First-principles data

According to PBE+U, BaSr2Mn2O6 (I4/mmm) has a mean atomic volume of 15 A^3/atom.